Calculated properties

Calculations on Rb<sub>2</sub>CoF<sub>4</sub> [No. 139] (at 300 K) with r2SCAN+U yield a 50% thermal conductivity accumulation frequency at 100 nm grain size of 58 cm^-1 and a 90% thermal conductivity accumulation frequency at 100 nm grain size of 258 cm^-1.

With r2SCAN+rVV10, we obtain for ZnInAlTeSe<sub>3</sub> [No. 1] (at 300 K) a 50% thermal conductivity accumulation frequency at 100 nm grain size of 43 cm^-1 and a 90% thermal conductivity accumulation frequency at 100 nm grain size of 81 cm^-1.

Calculations on Sr<sub>4</sub>GeN<sub>4</sub> [No. 14] (at 300 K) with r2SCAN yield a 50% thermal conductivity accumulation frequency at 100 nm grain size of 50 cm^-1 and a 90% thermal conductivity accumulation frequency at 100 nm grain size of 157 cm^-1.

Calculations on LiEuP4O12 [C2/c] (at 300 K) with r2SCAN yield a 50% thermal conductivity accumulation frequency at 100 nm grain size of 59 cm^-1 and a 90% thermal conductivity accumulation frequency at 100 nm grain size of 330 cm^-1.

Calculations on Hf<sub>3</sub>NiPd<sub>3</sub>As<sub>4</sub> [No. 6] (at 300 K) with r2SCAN yield a 50% thermal conductivity accumulation frequency at 100 nm grain size of 49 cm^-1 and a 90% thermal conductivity accumulation frequency at 100 nm grain size of 95 cm^-1.

With r2SCAN, we obtain for CaLa<sub>4</sub>Si<sub>3</sub>O<sub>13</sub> [No. 173] (at 300 K) a 50% thermal conductivity accumulation frequency at 100 nm grain size of 54 cm^-1 and a 90% thermal conductivity accumulation frequency at 100 nm grain size of 193 cm^-1.

With r2SCAN+rVV10, we obtain for SrAs [P-62m] (at 300 K) a 50% thermal conductivity accumulation frequency at 100 nm grain size of 71 cm^-1 and a 90% thermal conductivity accumulation frequency at 100 nm grain size of 127 cm^-1.

Calculations on In<sub>2</sub>AlVO<sub>6</sub> [No. 146] (at 300 K) with r2SCAN+U yield a 50% thermal conductivity accumulation frequency at 100 nm grain size of 87 cm^-1 and a 90% thermal conductivity accumulation frequency at 100 nm grain size of 240 cm^-1.